Cu2 Ga1 Zr1 [Fm3̄m, No. 225]; rev-vdW-DF2; electronic density of states near the Fermi level (within about 0.2 eV): 0.303 states/eV per atom; avg. Fermi velocity vF: 7.347 10⁵ m/s